Calculated properties

| Formula | Symmetry | System | Method | Formation energy [eV per atom] | experiment |
|---|---|---|---|---|---|
| Al₂GeTe | I4̄2d, no. 122 | - | HSE | -0.28 | - |
| Li₂MgCdP₂ (lithium magnesium cadmium phosphide) | P4̄m2, no. 115 | - | HSE06+D3 | -0.74 | - |
| Bi₁₆SiO₁₉(SO₃)₇ | P1, no. 1 | - | HSE | -1.26 | - |
| inverse spinel NFO | Imma, no. 74 | - | r2SCANh | -1.77 | NiFe2O4 (cubic, Fd-3m): formation enthalpy = -1077 kJ/mol |
| V₂Ru intermetallic | I4/mmm, no. 139 | - | r2SCAN+rVV10 | -0.37 | - |
| YInSe₃ (yttrium indium selenide) | R3m, no. 160 | - | r²SCAN | -1.42 | - |
| Sc₅Ga₂O₂ (scandium gallium oxide) | Imma, no. 74 | - | r²SCAN | -1.73 | - |
| InGaS₃ (indium gallium sulfide) | Cmc2₁, no. 36 | - | HSE06+D3 | -0.78 | - |
| YCoW₂O₈ (yttrium cobalt tungsten oxide) | P2, no. 3 | - | r2SCAN+U | -2.44 | - |
| YAg₈Ga₇O₁₆ (yttrium silver gallium oxide) | P1, no. 1 | - | r2SCANh | -1.46 | - |
| inverse perovskite La₃InO | - | - | r²SCAN | -1.59 | - |
| HgTeSe₂ | C2/m, no. 12 | - | r2SCAN+rVV10 | -0.12 | - |
| Ag₁₁ZnV₁₂F₇₂ (silver zinc vanadium fluoride) | C2/m, no. 12 | - | r²SCAN | -2.57 | - |
| Ni2ZnGe2 | P-3m1 | - | r²SCAN | -0.20 | - |
| Mg₃Hf₅C (magnesium hafnium carbide) | P6₃/mcm, no. 193 | spin polarization neglected | r²SCAN | 0.01 | - |
| BaSnF6 | R-3 | - | r2SCAN+rVV10 | -3.42 | - |
| magnesium cyanamide | R3̄m, no. 166 | - | r²SCAN | -0.76 | formation enthalpy = -60.3 kcal/mol (298 K) |
| CaLaNi₁₇ intermetallic | R3m, no. 160 | - | r²SCAN | -0.08 | - |
| Ba₄GaGe₃ (barium gallium germanide) | Pmm2, no. 25 | - | r²SCAN | -0.67 | - |
| Sc₆NpO₁₂ (scandium neptunium oxide) | R3̄, no. 148 | - | r²SCAN | -3.69 | - |
| Lu₂MnZrO₆ (lutetium manganese zirconium oxide) | P2₁/c, no. 14 | - | r2SCAN+U | -3.46 | - |
| Mg2RhIn5 | P4/mmm | - | r²SCAN | -0.16 | - |
| thallium(I) molybdate | C2, no. 5 | - | r2SCAN+rVV10 | -1.68 | - |
| Ag2GeTe3 | Imm2 | - | r2SCAN+rVV10 | -0.04 | - |